DFT results

Q: What does PBE0-D3(BJ)/SMD//B3LYP-D4 give for the cleavage of the Si–Cl bond in the SiH(SiH3)2–Cl cluster model of halogen-etched silicon by HF2⁻ in aqueous solution (3 additional explicit water molecules, 1 M etchant, associative mechanism) (remark: this method missed its lab check; rough, as its top isn't a saddle)?
A: The overall free-energy barrier ΔG‡ (25 °C, largest climb from the reactants or any earlier minimum) is 40.8 kJ/mol and the decadic logarithm of the Eyring–Polanyi rate per bond in s⁻¹ at 25 °C with etchant at 1 mol dm⁻³ is 5.7.